First-principles data

Calculations on tetragonal ordered Sn0.625Ge0.375O in P4mm with r²SCAN+rVV10 yield a cell volume per atom of 15.8 Å3/atom.